Simulation summary

HSE12 predicts that Ta2Nb2Ni5 [Immm, #71] has a volume per atom of 14 A^3/atom.

r2SCAN predicts that ZrTiN2 [Cm, #8] has a volume per atom of 11 A^3/atom.

MACE-MPA-0 (machine-learned potential) predicts that ScCuSO [R3m] has a compression modulus of 90 GPa.

r2SCAN gives MgMnCu4Zn2 [P4/mmm, #123] ((100) in-plane biaxial strain of -1.5%) an average DOS within approximately ±0.4 eV of the Fermi level of 0.303 states/eV per atom and a highest spin magnetic moment among all atomic sites of 3.905 Bohr magnetons.